First-principles data

## F4 Pm1 Rb1 (space group P4/mmm)
r2SCAN meta-GGA results
formation energy: -4.0 eV per atom